| Crystal | System | Functional | Remark | Log10 of the rate constant of crossing the barrier in s⁻¹ (100 °C) | Log10 of the rate constant of crossing the barrier in s⁻¹ (200 °C) | Log10 of the rate constant of crossing the barrier in s⁻¹ (300 °C) | Log10 of the rate constant of crossing the barrier in s⁻¹ (400 °C) |
|---|---|---|---|---|---|---|---|
| amorphous SiO2 with 4.1 OH per nm² | reaction O-H* + O-TiI3* → (O)2TiI2* + HI (later ligand exchange; following O-H* + TiI4 → O-TiI3* + HI; the grafted Ti is bonded to one O and one OH of the surface), 1.45 nm² cell | transition-state theory on ωB97M-V//r²SCAN+rVV10 | r2SCAN+rVV10 missed its lab check on barriers; one patch of a glass that a learned potential made | 4.6 | 6.2 | 7.2 | 7.9 |